Calculated properties

1. amorphous TiO$_{2}$ film surface with an areal OH density of 4.1/nm², bis(ethylcyclopentadienyl)ruthenium adsorbed on a full inhibitor layer of ethanol (bound by EtOH + OH* → C2H5O* + H2O; 4.1 per nm²), 1.46 nm² supercell, gas pressure 10 Pa: transition-state theory on r²SCAN+rVV10 (remark: not checked against measurements; one patch of a glass that a learned potential made; with estimated vibrations) log10(equilibrium coverage) of the molecularly adsorbed species at 250 °C, as a fraction of sites and with reactions neglected -8.0
2. dissociation of an isolated TeO$_{2}$Cl molecule into TeO$_{2}$ and Cl⁻ upon capture of a free electron: ωB97M-V//ωB97X-D3(BJ) (remark: not checked against measurements) reaction threshold energy from thermochemistry at 0 K -2.31 eV